At the DD-PBE0 on HSE06 geometries level, a chlorine-on-carbon substitution adjacent to a boron-on-carbon substitution in 4H-SiC (4H polytype, charge -1, spin 1/2, on the hexagonal site of C and the quasi-cubic site of C, about C1 symmetry, nucleus: Si with 4 C at 1.89 to 1.90 Å and 1 Si at 2.65 Å, 2.65 Å from the atom with the most spin) shows a ∫(ρ↑ − ρ↓) dV over the atom's Voronoi cell of 0.056 electrons.

According to PBEsol on HSE06 geometries, substitutional germanium adjacent to substitutional gold in diamond cubic Si (charge +1, spin 1, about Cs symmetry, nucleus: Si with 4 Si at 2.35 to 2.36 Å, 5.94 Å from the atom with the most spin, mean of 4 alike) (remark: the ground state is unsure) has a ∫(ρ↑ − ρ↓) dV over the atom's Voronoi cell of 0.032 electrons.

According to DD-PBE0 on HSE06 geometries, a silver-on-hafnium substitution in m-HfO2 (charge -2, spin 1/2, about C1 symmetry, nucleus: Hf with 7 O at 1.99 to 2.27 Å, 3.7 Å from the atom with the most spin) has a ∫(ρ↑ − ρ↓) dV over the atom's Voronoi cell of 0.004 electrons.